At the PBE+D2 level, w-BN shows a hole mass (harmonic mean over directions) of 0.698 m_e.

At the WC level, ZnTe (F-43m) (-1% biaxial strain in the (001) plane) shows a hole mass (harmonic mean over directions) of 0.181 m_e. Experimentally, unstrained ZnTe (F-43m) has a hole mass of 0.6 m_e (300 K).

According to PBEsol, antifluorite K2Te (-1% (001) biaxial strain) (remark: doubtful) has a hole mass (harmonic mean over directions) of 5.875 m_e.

At the revPBE+D3(BJ) level, InAlN2 (R3m) (-1.5% biaxial strain in the (0001) plane) shows a hole mass (harmonic mean over directions) of 0.393 m_e.

At the r2SCAN+D3(BJ) level, HgGa2Se4 (I-4, no. 82) (with the lattice vectors of HgGa2S4) shows a hole mass (harmonic mean over directions) of 0.251 m_e.

At the TPSS level, β-SiC (uniaxial strain ∥ [001]: -3%) shows a hole mass (harmonic mean over directions) of 0.504 m_e. Measurements on unstrained SiC (3C, F-43m) find a hole mass of 0.45 m_e.

At the PBE level, GaInN2 (R-3m) (remark: doubtful) shows a hole mass (harmonic mean over directions) of 0.616 m_e.

According to PBEsol, AlN (-1% (0001) biaxial strain) (remark: doubtful: the result may have an error that comes from the set-up or the analysis) has a hole mass (harmonic mean over directions) of 0.758 m_e.